{"formula": "SrSnS₂(010)", "sg": "P2₁/m, #11", "case": "slab thickness = 10.4 Å", "xc": "HSE12s", "calculated minimum direct band gap [eV]": 1.105}